Calculated properties

Crystal & Space group & Method & Result \\
\hline
NiSO4 & Cmcm & r²SCAN+U & average on-site force constant of Ni 183 N/m; average on-site force constant of S 1234 N/m; average on-site force constant of O 379 N/m \\
Heusler Co2MnSn & - & r2SCAN meta-GGA & average on-site force constant of Co 157 N/m; average on-site force constant of Mn 144 N/m; average on-site force constant of Sn 217 N/m \\